Crystal; Space group; Functional; Remark; Result; experiment
monoclinic NbTe2; C2/m; r2SCAN+rVV10; -; "mass density 7.23 g/cm3; energy relative to the most stable decomposition products -52 meV atom⁻¹; E_coh 4.47 eV/atom; D(E_F) 0.36 per eV per atom"; density = 7.62 g/cm³
YTh2GeSi4; Amm2; r²SCAN; -; "shear modulus G 56 GPa; Young modulus 140 GPa"; -
TeO3; #63; the study of doping limits (r2SCAN, against HSE06's band edges); -; "lowest Fermi level attainable by p-type doping, referenced to the VBM 1.20 eV; depth of the n-type pinning level below the bottom of the conduction band -2.14 eV"; -
SnMn2O6; #136; a search for hops corrected in HSE06 (with a learned potential, which alone relaxed some or all structures); here with no correction for the supercell's size; E_m(V_O) along the lowest-barrier path (HSE06) 1.56 eV; -
In24Ba4Ra24OSe19; #8; r2SCAN+rVV10; -; "mass density 6.59 g/cm3; E_coh 3.79 eV/atom; D(E_F) 0.105 per eV per atom"; -
PNF2; #36; HSE06, on the structure from r2SCAN+rVV10, of the electrons alone, at long wavelengths; -; "index of refraction calculated with HSE06 1.501; HSE06-calculated refractive-index anisotropy Δn 0.216"; PNF2 (P21/c): refractive index = 1.37 (at 589 nm, least principal value)
Ti9C4O2; #165; r²SCAN; the magnetic order is undecided; "site magnetic moment (max.) 0.09 μ_B; magnetisation μ_0M 0.05 T; absolute value of the spin polarization at E_F 16 %; energy by which FM order is favored over the best competing order 1 meV per magnetic atom"; -
Pd2Se; #62; r²SCAN; -; "mass density 9.70 g/cm3; energy relative to the most stable decomposition products 103 meV atom⁻¹; E_coh 3.75 eV/atom; D(E_F) 0.56 per eV per atom"; -